Task: estimate the TPSSh result for LiIrS2 in R-3m.
Answer: computed band gap 1.83 eV

Task: estimate the HSE06 result for Ca1 O2 in C2/c.
Answer: computed band gap 5.19 eV

Q: What does HSE06 give for Au1 Pd2 V1 in P4/mmm (+1.5% uniaxial strain along [100]) (remark: without LO-TO splitting)?
A: The top zone-centre optical mode is 263 cm^-1.

Q: What does MACE-MPA-0 (machine-learned potential) give for Mn3Co4Ru2Bi3 in Imm2?
A: The arithmetic mean of the Voigt and Reuss shear moduli is 51.43 GPa, the aggregate Young's modulus Y (VRH) is 139.2 GPa, the maximum phonon frequency at Γ (simulation cell) is 201.5 cm^-1, the ΔH_mix relative to MnRu2Bi (Fm-3m) and MnCo2Bi (Fm-3m) is 20.54 meV atom⁻¹, the isotropic Poisson ratio (VRH) is 0.353 and the polycrystalline longitudinal elastic wave velocity vl is 4.496 km s⁻¹.

Task: estimate the r²SCAN result for Au1 C1 Mo2 in R-3m (on the lattice of Nb2AuC).
Answer: in-plane ρλ product 11.02 10⁻¹⁶ Ω m² and ρλ along the c-axis 9.449 10⁻¹⁶ Ω m²

Task: estimate the r²SCAN result for Ba1 Bi2 O6 Zr1 in R-3 (at 3 GPa).
Answer: unit-cell edge length a 6.352 Å, cell length c 14.44 Å, calculated density 7.330 g/cm^3, average nearest-neighbor distance 2.192 Å, shortest O–neighbor distance in the first coordination shell 2.104 Å and maximum first-shell O–neighbour separation r_max 2.104 Å

Q: What does r²SCAN give for Hg4 Pb1 Se1 Te4 in R3m (remark: without LO-TO splitting)?
A: The top zone-centre optical mode is 140 cm^-1.

Task: estimate the evGW0@r2SCAN result for Cd2 P3 Sb1 Si2 in C2 (on the lattice of Cd2Si2P3As).
Answer: computed Eg^dir 1.297 eV

Q: What does MACE-MPA-0 (machine-learned potential) give for Nb1 Ta3 W2 in Cmm2?
A: The cell volume per atom is 17.5 A^3/atom.

Q: What does r2SCAN+SOC give for Fe1 V1 in Pm-3m (-1% biaxial strain in the (001) plane) (remark: doubtful)?
A: The electronic density of states near the Fermi level (within about 0.2 eV) is 0.888 states/eV per atom, the maximum site-projected spin moment is 2.378 μB and the maximum on-site orbital magnetic moment (absolute value) is 0.039 μB.
When unstrained Fe1 V1 (CsCl type, ordered, Pm-3m) is measured, the ordered moment is 1.14 μB (for Fe, approximate, derived from sublattice moments of 80% ordered sample).

Task: estimate the r²SCAN result for Y2ZrInN in P4/mmm.
Answer: E_form -1.09 eV per atom

Task: estimate the HSE06+D3 result for YVS4 in P-1 (at 2 GPa).
Answer: computed band gap 2.22 eV